Simulation summary

a 4-atom Cu cluster on bare Si0.5Ge0.5(100), with buckled dimers (p(2×2)), unreacted with the surface; rev-vdW-DF2 (remark: the same calculation in r2SCAN+rVV10 missed its lab check; an atom lies within the surface); energy of the heaped or upright form less the flat-lying form 0.26 eV
polar o-HfO$_{2}$ with 12.5% of the cations replaced by Pr and 3.12% of the O sites left vacant as compensation, fully relaxed Hf$_{28}$Pr$_{4}$O$_{62}$ supercell, one special quasi-random structure; r2SCAN+rVV10 (remark: the polar phase is strongly distorted); ECN of Pr 7.3; average bond length of Pr 2.395 angstrom; ECN of Hf 6.5; average bond length of Hf 2.129 angstrom; ECN of O 3.3; average bond length of O 2.145 angstrom
phosphorus-doped oxide (PSG) with 1 P per 8 Si (Si$_{32}$P$_{4}$O$_{74}$ cell), one CH4 molecule; rev-vdW-DF2 on r2SCAN+rVV10 geometries (remark: not checked against measurements; the glass is a bond-switching model; in some cells the gas only turns or shifts at the saddle, or counted from a lower form of the glass, or one of the path's saddles is unconfirmed, so the barrier may be too low); energy barrier for permeation from the gas phase to the highest saddle point on the most favourable path through the glass, median across 5 simulation cells 1.37 eV; activation energy for diffusion, from the most stable site to the top of the easiest path through the glass (median of 5 cells) 1.63 eV
clean ruthenium (0001) surface, reaction HfCl4 → HfCl3* + Cl* at a full inhibitor layer of ethanol (bound by EtOH → C2H5O* + ½ H2; 5.7 per nm²), lateral cell area: 1.57 nm²; r2SCAN+rVV10 (remark: not checked against measurements; a higher saddle may lie on the way; from a constrained structure, not a true saddle; the inhibitors move aside, over an unknown barrier; the top may be a constrained point on the way into the layer); E$_{TS}$ − E(separated reactants) 0.14 eV; inhibitor-induced shift in transition-state energy (inhibited minus uninhibited surface, each at its best site) 2.95 eV
an isolated pair of neutral Na and Ta atoms, lowest electronic state found, head-on collision, by centre-of-mass energy; scalar-relativistic r2SCAN (remark: not checked against measurements; lacks spin-orbit coupling, which matters here); minimum interatomic separation R$_{min}$ in a collision at 1 eV 2.132 angstrom; minimum interatomic separation R$_{min}$ in a collision at 3 eV 1.885 angstrom; minimum interatomic separation R$_{min}$ in a collision at 10 eV 1.548 angstrom; minimum interatomic separation R$_{min}$ in a collision at 30 eV 1.275 angstrom; minimum interatomic separation R$_{min}$ in a collision at 100 eV 0.981 angstrom
an O vacancy near the interface of amorphous HfO2 on amorphous InGaZnO4, 2.0 Å into the amorphous InGaZnO4 from interface 2, total charge 0, reaction: the O vacancy + H2 → 2 H on its cations; HSE06 (remark: one path at one site in one model; not checked against measurements); energy of the initial state with respect to the neutral site plus free H$_{2}$ 0.71 eV; E$_{TS}$ relative to neutral site + H$_{2}$(g) 1.60 eV; final-state energy on the reaction path, measured from the unreacted neutral site and isolated H$_{2}$ 0.46 eV
hydroxylated (-111) surface of monoclinic ZrO$_{2}$, with 4.5 bridging OH groups per nm², HfCl4 adsorbed, lateral cell area: 1.33 nm²; rev-vdW-DF2//r2SCAN+rVV10 (remark: not checked against measurements; includes a rearrangement of the surface); adsorption energy for molecular (undissociated) adsorption, negative if favorable -2.94 eV
InAs, P at the As position ($\mathrm{P_{As}}$), neutral defects, 1 × 10²⁰ cm⁻³, 300 K, RTA; PBEsol (partly with r2SCAN force constants) + T-matrix and Boltzmann transport (remark: the same calculation in r2SCAN missed its lab check; the host's gap nearly or wholly closes in this functional); phonon frequency at 50% thermal conductivity accumulation 1.0 THz; phonon mean free path at 50% cumulative thermal conductivity 330 nm
5-layer stack of WSe2 in AbA CaC BcB CaC AcA stacking, atomic planes listed from the bottom, A/B/C for anions and a/b/c for cations; optB86b-vdW (remark: not checked against measurements); cell parameter a (kept at the isolated-layer value) 3.297 angstrom; interlayer binding energy per interface 24.98 meV Å⁻²; electrostatic potential step Δφ across the slab (vacuum above minus below) 50.8 mV; vertical 2D polarization (up is positive) 0.450 pC/m
vacuum-separated HfO$_{2}$ (001) slab containing 2 cation planes and constructed from the tetragonal structure (space group P42/nmc), indexing cell: 3.6 × 3.6 × 5.2 Å, in-plane lattice: relaxed, reference area: as cut, surfaces: bare, symmetry: fixed; r2SCAN+rVV10 (remark: this method missed its lab check; keeps its phase only while its symmetry is held); bulk-referenced out-of-plane strain between cation planes 1 and 2 (labeled from the surface, two-face average) -7.4 %
4H-SiC, Pt in an interstitial position ($\mathrm{Pt_{i}}$), M$_{tot}$ = 1 μ_B at q = +1, M$_{tot}$ = 0 μ_B at q = 0; HSE06 (remark: such energies were too low in their lab check); vertical transition energy for radiative electron capture, initial charge state +1 1.43 eV; E$_{abs}$ for electron photoemission to the conduction band from q = 0 (vertical) 2.52 eV; photon energy of vertical emission on hole capture at charge 0, if radiative 0.62 eV; vertical excitation energy from the VBM to the defect level, initial charge state +1 1.71 eV
reaction RuH* + H* → Ru* + H2* on Ru/Si-terminated CsCl-type RuSi(110); rev-vdW-DF2 (remark: this method puts whole depositions too far uphill); energy of reaction with all species adsorbed separately 0.35 eV
AlRu (Pm-3m), (320)-oriented surface, miscut from (110), not reconstructed, energetically preferred edge in PBEsol at the middle of the chemical potential range, most undercoordinated atom aluminum with 8 neighbors, 0.5 Al atoms per period above the bulk-plus-terrace count; r2SCAN+rVV10 on rescaled PBEsol geometries (remark: not checked against measurements); work function 4.59 eV
gaseous Mo(acac)⁻, quintet, anion of: (acetylacetonato)molybdenum; B2GP-PLYP-D3(BJ)//ωB97X-D3(BJ) (remark: the triplet is spin-contaminated, so the true gap may differ much; a ground state's spin is unsure); E$_{el}$(S = 1) − E$_{el}$(S = 2) 0.11 eV
amorphous InGaZnO4 of low density (5.53 g/cm³), In atom (bonded to 5 O and 1 H; to 6 O without the defect; 1.99 Å from the defect) at an O vacancy holding one H (charge -1; as H on metal; the missing O was bonded to 3 In and 1 Ga; nearest metals Ga at 2.0 Å, In at 2.2 Å, In at 2.3 Å, In at 2.7 Å and In at 3.0 Å); r²SCAN (remark: such values missed their lab check, which had only other elements; a learned potential made the glass; metals trap two of the electrons, and in HSE06 such forms are almost never as stable as charge +1); ¹¹⁵In NMR quadrupolar coupling parameter C_Q 104 MHz; η$_{Q}$ 0.47
reaction C2H2* → 2 CH* on Si-terminated hexagonal MoSi2(10-11); rev-vdW-DF2 (remark: not checked against measurements); energy of reaction with all species adsorbed separately 0.19 eV